Calculated properties

Crystal	Space group	System	Method	Distance from the Br atom to its nearest neighbour, Hf (charge +1) [Å]	Displacement of the Br atom from the lattice site (charge +1) [Å]
HfO2	Pca21	Br on O's site, on the 4a site with 3 Hf + 1 O neighbours at a mean 2.21 Å	r2SCAN	2.43	0.32